Simulation summary

When CH2CH(CH)O* on Mo(321) is calculated with optB88-vdW//rev-vdW-DF2 (remark: the same calculation in rev-vdW-DF2 missed its lab check), the formation energy w.r.t. CH4(g) + H2O(g) + H2(g) is 1.43 eV.